DFT results

Ag₂PbGaF₈ (P2/m, no. 10); r²SCAN; VB1–VB2 splitting in the spin channel of the VBM: 0.23 eV
Cs₄AgCa₃F₁₂ (Im3̄m, no. 229); r²SCAN; VB1–VB2 splitting in the spin channel of the VBM: 0.36 eV